At the DFT-HSE06 level, BaPbRhGe2 [Fmm2] shows a N(E) within ~0.4 eV of E_F of 0.339 states/eV per atom.

At the MS1 level, Li2Mn2TiSe6 [P-31m] shows a magnetization M of 0.73 Bohr magnetons per atom.

At the PET-OMat-S (machine-learned potential) level, TiNb2Mo [F-43m] shows an elastic modulus C11 of 215.3 GPa, an elastic modulus C12 of 142.2 GPa and an elastic modulus C44 of -2.91 GPa.

According to DFT-HSE06, the Sc5ZrRh4 (110) surface [P4/mmm] (9.0 Å thick film) (remark: doubtful) has a N(E) within ~0.2 eV of E_F of 0.562 states/eV per atom.

According to PET-MAD-S 1.6 (machine-learned potential), a neutral vacancy on the antimony sublattice (V_Sb) in Hf3Pd4Bi2Sb2 [Fmm2] (33-atom host supercell, chemical potentials taken from the elemental phases) has a formation energy of 3.66 eV.

In the lab, undoped ZnSiAs2 (chalcopyrite, I-42d) shows a band gap of 1.74 eV (298 K, pseudodirect). At the DFT-HSE06 level, Cu substituting for Si in chalcopyrite ZnSiAs2 [I-42d] (1 in 10) shows a calculated largest energy gap near the Fermi level of 1.431 eV and a calculated ε(lowest unoccupied) − ε(highest occupied) of 0.000 eV.

According to PET-OMat-S (machine-learned potential), a neutral selenium antisite on the tellurium site (Se_Te) (next to 1 Ga and 5 In) in In2GaTe2Se [I4mm] (30-atom host supercell, chemical potentials taken from the elemental phases) has a formation energy of -0.33 eV.

At the r²SCAN+SOC level, a neutral hafnium antisite on the scandium site (Hf_Sc) in ScHfN [P3m1] (27-atom host supercell, chemical potentials taken from the elemental phases) shows a formation energy of 0.09 eV.

According to HSE12, the Sr2Ca2Zn3 (0001) surface [R-3m] (8.8 Å thick film) has a vacuum work function of 2.43 eV.

At the HSEsol level, Ga3NP2 [I-4m2] shows a calculated band gap of 1.02 eV.

At the DFT-PBEsol level, Ba3LaFe2O9 [P-3m1] shows a N(E) within ~0.4 eV of E_F of 0.279 states/eV per atom, a spin polarisation near the Fermi level of -74.19 % and a maximum local spin moment of 1.942 Bohr magnetons.

At the DFT-r2SCAN level, the Pd2Al (001) surface [Pnma] (15.6 Å thick film) shows a mean nearest-neighbour distance of 2.519 Å, a slab thickness between the outermost nuclei of 14.30 Å and a minimum nearest-neighbour distance of 2.439 Å.

According to DFT-PBEsol, neutral interstitial carbon (C_i) in Ti2CGe [R-3m] (28-atom supercell) has a N(E) within ~0.4 eV of E_F of 0.504 states/eV per atom.

At the DFT-PBEsol level, BaLaBi [I4/mmm] shows a calculated band gap of 0.00 eV.

According to DFT-PBEsol, neutral interstitial sodium (Na_i) in Na3InCl6 [R-3] (30-atom supercell) has a net magnetic moment of the simulation cell (spin only) of 0.982 Bohr magnetons and a maximum local spin moment of 0.388 Bohr magnetons.

According to PET-OMat-S (machine-learned potential), CuHgCo2S4 [P2/m] has a cell volume per atom of 17.4 Å³ per atom.

When Ag (Fm-3m) is measured, the band gap is 0 eV (a metal, no gap). According to HSE03, 2H-Ag has a calculated band gap of 0.00 eV.

At the DFT-r2SCAN level, the (11-20) surface of HfWSi2C4 [P3m1] (6.4 Å film) shows a mean nearest-neighbour distance of 1.895 Å, a slab thickness between the outermost nuclei of 5.567 Å and a minimum nearest-neighbour distance of 1.777 Å.

According to rev-vdW-DF2, a hydrogen dopant on a nitrogen site (H_N) (site 2 of 4) in Ti7NbN8 [R-3m] (12.5% H doping) has a N(E) within ~0.4 eV of E_F of 0.401 states/eV per atom.

According to vdW-DF3-opt2, BaCaAg2Zn2 [C2/m] has a N(E) within ~0.4 eV of E_F of 0.632 states/eV per atom.

At the DFT-r2SCAN level, Zr2Fe3Ni [R-3m] (remark: not the ground state) shows a N(E) within ~0.4 eV of E_F of 0.948 states/eV per atom, a spin polarisation near the Fermi level of -38.39 % and a maximum local spin moment of 2.107 Bohr magnetons.

At the DFT-r2SCAN level, the Ta3Mo2Rh (010) surface [Cmmm] (6.7 Å thick film) shows a mean nearest-neighbour distance of 2.706 Å, a slab thickness between the outermost nuclei of 4.354 Å and a minimum nearest-neighbour distance of 2.703 Å.

According to optPBE-vdW, a phosphorus dopant on an arsenic site (P_As) in BaRh2GaAs [I4mm] (substitution level 1/5) (remark: doubtful: it includes the strain energy of another functional's geometry) has a ΔE_sub of -0.49 eV.

At the DFT-r2SCAN level, the CoNi2Al4 (001) surface [C2/m] (12.4 Å thick film) shows a N(E) within ~0.2 eV of E_F of 0.594 states/eV per atom.